DFT results

## ordered In₀.₇₅Ga₀.₂₅P₀.₅Sb₀.₅ (Fmm2)
vdW-DF2 results
remark: doubtful: it includes the strain energy of another functional's geometry
energy of mixing from Ga2PSb and In2PSb in the P-4m2 structure: 7.600 meV/atom